DFT results

Within DFT (PBEsol), hcp Pb (P63/mmc) is found to have a bulk elastic modulus of 48 GPa. When it is measured, the bulk modulus is 46.63 GPa (hcp, high-pressure phase, extrapolated to zero pressure, diamond anvil XRD). Within MACE-MPA-0 (machine-learned potential), the Pt-Cu-Al compound PtCuAl4 (R-3m) is found to have a bulk elastic modulus of 103 GPa.